Calculated properties

Within hybrid DFT (HSE06), an O vacancy in the near-interface region of SiO2 on strained Si0.75Ge0.25(001) (matched to Si) (5.7 Å into the amorphous SiO2 from interface 1, total charge +1, reaction: Si-H-Si → Si-Si + H on a nearby anion) (remark: one path at one site in one model; not checked against measurements) is found to have a forward barrier of 2.46 eV.
an N-vacancy defect near the interface of pseudomorphically strained Al0.25Ga0.75N on GaN(0001) (1.6 Å into the GaN from interface 1, the Ga face, (0001), of GaN against Al0.25Ga0.75N, total charge +1, reaction: the N vacancy + H2 → 2 H on its cations) was studied in hybrid DFT (HSE06) (remark: one path at one site in one model; not checked against measurements), where its forward barrier equals 0.17 eV, its reverse barrier equals 1.97 eV and its reaction energy (final less initial state) equals -1.80 eV.
Within DFT (r2SCAN), an O vacancy in the near-interface region of SiO2 on polar-face Al0.25Ga0.75N (3.0 Å into the amorphous SiO2 from interface 1, the metal face, (0001), of Al0.25Ga0.75N against SiO2, total charge 0, reaction: Si-Si + H2O → Si-OH + H-Si) (remark: one path at one site in one model; may include a change elsewhere in the stack; not checked against measurements) is found to have a forward barrier of 3.40 eV, a reverse barrier of 2.81 eV and a reaction energy (final less initial state) of 0.59 eV.
a regular Hf-O bond near the interface of amorphous-Al2O3-supported orthorhombic Hf0.5Zr0.5O2(100) (0.0 Å into the amorphous Al2O3 from interface 1, total charge 0, reaction: among the atoms of Hf-O + H2O, a step that breaks Al-O, Al-O, Al-O and O-H and forms Zr-O, Hf-O, Al-O, Al-O, Al-O and O-H) was studied in DFT (r2SCAN) (remark: one path at one site in one model; a more direct path may be much lower; not checked against measurements), where its forward barrier equals 1.14 eV and its reverse barrier equals 1.06 eV.